| crystal | symmetry | case | theory | remark | result |
|---|---|---|---|---|---|
| Th4N2As2SO | C222, no. 21 | - | GGA-PBEsol | - | effective mass of electrons 0.32 m_0 |
| TiTa2W8 | C2/m, no. 12 | - | HSE | - | DOS near EF (about ±0.4 eV) 0.449 states/eV per atom |
| GaSe2 | P1, no. 1 | +0.8% strain applied along the [100] axis | TASK | - | effective mass of electrons 0.30 m_0 |
| SnGe3SSe3 | I4mm, no. 107 | - | r²SCAN | - | volume 23.5 Å^3/atom |
| ZnSc2Zr | P4/mmm | - | GGA-PBEsol | - | DOS near EF (about ±0.2 eV) 1.044 states/eV per atom; mean magnitude of the group velocity on the Fermi surface 2.334 10⁵ m/s |
| Mg3Pb3Se5Te | P3m1 | - | PET-OMat-S (machine-learned potential) | - | ΔEf -0.77 eV/atom |
| In2Se | P-3m1, no. 164 | - | HSE | doubtful | mean magnitude of the group velocity on the Fermi surface 9.231 10⁵ m/s |
| PdAuCu3 | C2/c, no. 15 | shear strain of +4.5% between the [010] and [100] directions | PET-MAD-S 1.6 (machine-learned potential) | - | E(ε) − E(0) 5.053 meV atom⁻¹; τ 2.716 GPa |
| MoPt5 | P-62m | - | HSE | - | DOS near EF (about ±0.2 eV) 0.818 states/eV per atom |
| Ba2Sr2Se3Te | Pmmm | +2% biaxial strain in the (001) plane, other dimensions held | HSE | - | average nearest-neighbor distance ⟨dNN⟩ 3.292 Å; smallest first-neighbour distance of barium 3.248 Å; maximum first-shell bond length around barium 3.418 Å |
| Ta3W3Mo2 | Immm, no. 71 | -1.2% strain applied along the [001] axis | r²SCAN | - | volume 16.4 Å^3/atom |
| Ag2PdO2 | Immm | +2% biaxial strain in the (010) plane, other dimensions held | r²SCAN | - | theoretical electronic band gap 0.18 eV |